- RuSi (ruthenium monosilicide) in F-43m: AM05 formation enthalpy 0.39 eV per atom; vs experimental value: RuSi (phase not stated): formation enthalpy -67 kJ/mol (298 K)
- Ba2YTaO6 in P4/mmm: PBEsol ρ_calc 7.122 g/cm^3, average nearest-neighbour interatomic distance 2.206 angstrom, a 5.955 angstrom, unit-cell parameter c 4.212 angstrom, average Ta-site bond length (6 nearest neighbors) 2.006 angstrom
- cuprite copper(I) oxide, at p = 6 GPa: GW (G0W0@PBE) calculated energy band gap 1.12 eV; vs experimental value: Cu2O (cuprite, Pn-3m) at ambient pressure: band gap 2.0 eV
- IMgS2Sc in I-4m2: GW (G0W0@PBE) calculated energy band gap 3.79 eV
- ZnSeO3 (zinc selenite) in Pbca: PBEsol directional harmonic mean hole mass ⟨1/m_h*⟩⁻¹ 2.671 mₑ
- ordered Hf0.25Ti0.75O2 in C2/m: HSE06 calculated direct gap E_g,dir 3.439 eV
- CoGe12Lu4 in Im-3m: PBE largest local magnetic moment (spin contribution) 0.760 Bohr magnetons
- 1T'-molybdenum ditelluride, -0.8% equibiaxial strain in (001): LDA density of states within about 0.4 eV of the Fermi energy 0.373 states/eV per atom, E_strain 1.287 meV atom⁻¹, average of the two in-plane principal stresses (tension taken as positive) -1.051 GPa
- wurtzite gallium arsenide: PBE+D3 G_H 40.06 GPa, modulus of elasticity (Hill average) 100.1 GPa, total energy per atom referenced to the zinc-blende (B3) structure 11.26 meV atom⁻¹; vs experimental value: GaAs (F-43m): shear modulus 46.6 GPa, Young's modulus 118 GPa
- CuInO4Sn in Pmc2_1, at p = 2.5 GPa: r2SCAN a 3.177 angstrom, cell parameter along the b axis 9.652 angstrom, unit-cell parameter c 5.376 angstrom, ρ_calc 7.274 g/cm^3, average nearest-neighbour interatomic distance 2.099 angstrom, shortest Cu–X distance (X in the first shell) 2.165 angstrom
- As6B5In in Cm: PW91 calculated energy band gap 0.65 eV
- GaAlO3 in R32, -3.6% biaxial strain in the (10-10) plane: MACE-MPA-0 (machine-learned potential) volume per atom 8.9 Å3/atom
- GePb2C3 in C2/m: SCAN density of states within about 0.4 eV of the Fermi energy 0.330 states/eV per atom
- ZnSiO3 (zinc metasilicate) in Imm2, -1% equibiaxial strain in (010): PBEsol effective mass of electrons 0.34 mₑ
- CoCuNi in I4mm: PET-OMat-S (machine-learned potential) bulk modulus 175 GPa
- AuCuHgI4 in P222: PBE ρ_calc 6.124 g/cm^3, average nearest-neighbour interatomic distance 2.708 angstrom, a 6.257 angstrom, cell parameter along the b axis 6.441 angstrom, unit-cell parameter c 6.519 angstrom, average Au-site bond length (4 nearest neighbors) 2.837 angstrom